Calculated properties

Calculations on a Zn atom (bonded to 4 O; 3.97 Å from the defect) at an O vacancy holding one H (charge +1; as H on metal; the missing O was bonded to 2 In and 1 Zn; nearest metals Zn at 1.8 Å, In at 2.0 Å, In at 2.3 Å, In at 3.2 Å and Zn at 3.5 Å) in non-crystalline In-Zn oxide of metal composition In:Zn = 1:2 with r²SCAN (remark: such values missed their lab check; a learned potential made the glass) yield a ⁶⁷Zn NQCC (C_Q) of 32.4 MHz and a quadrupolar asymmetry of 0.38. With HSE, we obtain for C substituting for O near the a-Al2O3/a-InGa3Zn2O8 interface (1.8 Å into the a-InGa3Zn2O8 from interface 1) (remark: one site in one model; one charge is only metastable; includes a wider rearrangement of the stack; an unsure charge correction; its depth differs with its charge; this method missed its lab check) a (+6/+4) charge transition level above the VBM of amorphous InGa3Zn2O8 of 4.05 eV. Calculations on an O atom (bonded to 3 In and 1 Zn; 2.97 Å from the defect) at interstitial H (charge -1; as a hydroxyl; nearest metals In at 2.4 Å, In at 2.5 Å, In at 2.6 Å, Zn at 2.6 Å and In at 2.9 Å) in non-crystalline In-Zn oxide of metal composition In:Zn = 2:1 with r²SCAN (remark: not checked against measurements; a learned potential made the glass; the structure isn't a minimum in HSE06; it may ionize in a larger cell; metals trap two of the electrons, and in HSE06 such forms are almost never as stable as charge +1; includes a lasting rearrangement of the glass; without the cell's charged background, about 0.2 eV higher per unit of positive charge; with the core hole its sign may differ) yield an initial-state O 1s core-level shift (CLS) from the mean O binding energy in the defect-free film of 0.56 eV and an initial-state contribution to the O 1s binding energy shift, referenced to the same atom with no defect present of 0.35 eV. Calculations on the seventh transition state in the aqueous cleavage of the Si-N bond of Si(NH2)2(OH)-NHSiH3 (a cluster model of silicon nitride) by HF (6 further explicit waters, etchant at 1 mol/L, associative path; at this point: Si-N breaks) with B3LYP-D4/C-PCM yield an interatomic distance r(Si-N) for the bond to the departing group of 2.576 Å and an imaginary-mode frequency ν_i (magnitude) of 101 1/cm.